reaction cyclo[C(C)CCHC(CC)CHCH]* → CCHC(CC)CHCHCC* on Ru(0001) precovered with 9.8 O per nm², lateral cell area: 1.02 nm² by optB88-vdW//rev-vdW-DF2 (remark: the same calculation in rev-vdW-DF2 missed its lab check on clean surfaces' barriers; the layer rearranges into a higher form than its reference, and a lower one may exist; an adsorbed state may be short-lived) → reverse activation barrier from the adsorbed product 0.78 eV
reaction cyclo[CCCHCHCH]* → CCHCHCHC* on Mo(110) precovered with 10.7 O per nm², lateral cell area: 1.12 nm² by RPBE//rev-vdW-DF2 (remark: the layer rearranges into a higher form than its reference, and a lower one may exist; the layer has a lower arrangement that the search missed; the barrier may be far too high, as the path may not begin at the reactant's lowest pose) → reverse activation barrier from the adsorbed product 1.06 eV